First-principles data

| formula | symmetry | case | theory | specific surface energy [J/m^2] |
|---|---|---|---|---|
| InSr5Ge2 | I4/mcm | (001) slab, top layer a half-occupied layer of In, then 2 Sr | r2SCAN meta-GGA | 0.6 |
| HfZnSr2S5 | Cmc2_1 | (130) slab, top layer S, then S and S | r2SCAN meta-GGA | 0.6 |
| Nb4PdCo2Se12 | C2/m | (100) slab, top layer Se (out of NbSe), then a half-occupied layer of Se, Nb, Co, a half-occupied layer of Se, NbSe (out of NbSe2) and Se | r²SCAN+rVV10 | 0.4 |
| HfSe3 | Cmcm | (010) surface, ending in 2 Se over Hf | r²SCAN+rVV10 | 0.1 |
| Pt3MnO8 | R-3m | (0001) slab, top layer 4 O, then MnPt3 | r²SCAN+rVV10 | 0.2 |
| alpha-distrontium diphosphate | - | (011) slab, top layer Sr, then O | r2SCAN meta-GGA | 0.6 |
| holmium hexaboride | Pm-3m | (110) slab, top layer a half-occupied layer of HoB2, then 2 B | r2SCAN meta-GGA | 1.6 |
| CuLuO2 | P6_3/mmc | (11-20) slab, top layer CuLuO2, then CuLuO2 | r2SCAN meta-GGA | 1.2 |